We ran r2SCAN+D3(BJ) on HfZr2SiO8 (space group I-42m) and found that its hole effective mass (harmonic mean over directions) is 2.131 m_0.